Sc2NiAg (space group P4/mmm, #123) by r2SCAN => a 3.213 angstrom, c-axis length 6.874 angstrom, ρ 6.002 g/cm³, avg. NN distance r_NN 2.795 angstrom, minimum distance between any two atoms 2.736 angstrom
Sb2STe2 (space group P-1, #2), neutral vacant tellurium site (site 1 of 3), 30-site supercell, all Δμ = 0 relative to the elemental phases by HSE06+D3(BJ) (remark: doubtful: it includes the strain energy of another functional's geometry) => ΔE_f 1.59 eV
Cd6S5Se (space group P-4m2, #115), mercury-on-cadmium substitution (site 1 of 3), site fraction 1/12 by HSE06 (remark: doubtful: it includes the strain energy of another functional's geometry) => energy of substitution 1.06 eV
TaVO5 (space group P4/n), (100) surface, 13.6 Å film by r2SCAN => ionization energy 7.71 eV
Bi3TaO7 (space group C2221, #20), molybdenum-on-tantalum substitution, site fraction 1/4 by SOGGA (remark: doubtful: it includes the strain energy of another functional's geometry) => energy of substitution 3.70 eV
CaZnOS (space group P63mc, #186) by r2SCAN => cell volume per atom 17.3 Å3/atom
CaC6 (space group P63/mmc, #194), neutral vacant calcium site, Ca-rich limit, 42-atom supercell by LDA (remark: doubtful: it includes the strain energy of another functional's geometry) => ΔE_f 1.23 eV
L10 CoPt (space group P4/mmm), Pb substituting for Co, 1 in 16 by r2SCAN => electronic density of states near the Fermi level (within about 0.4 eV) 0.785 states/eV per atom, spin polarisation near the Fermi level -63.56 %, maximum spin magnetic moment on a single atom 2.193 μ_B
NbCuAl (space group I4mm, #107), (100) surface, d_slab = 5.7 Å by HISS => calculated E_gap 0.00 eV
Ti5Nb5Si6 (space group Cm, #8), neutral vacant silicon site (site 1 of 4), 48-site supercell, all Δμ = 0 relative to the elemental phases by r2SCAN => ΔE_f 3.83 eV
BiAlO3 (space group Pcca, #54), (001) surface, d_slab = 4.9 Å by PBEsol => ionization energy 4.90 eV
TiWN (space group I41md, #109), (110) surface, d_slab = 7.4 Å by LDA (remark: doubtful: it includes the strain energy of another functional's geometry) => surface energy σ 3.33 J m-2